First-principles data

According to a search for surface states (r2SCAN+rVV10), stannite Cu2ZnGeS4 (I-42m, no. 121) (face: (1 0 2)) has a calculated electronic gap of the surface of 0.55 eV.

At the a search for surface states (r2SCAN) level, trigonal SrGeTeO6 (P312, no. 149) shows a calculated electronic gap of the surface of 3.65 eV.

According to a search for surface states (r2SCAN), ilmenite-type MgGeO3 (R-3) (face: (1 0 4)) has a calculated electronic gap of the surface of 3.54 eV.

According to a search for surface states (r2SCAN), pyrochlore Bi2Pt2O7 (remark: may differ on a face or cut of like energy) has a calculated electronic gap of the surface of 0.00 eV.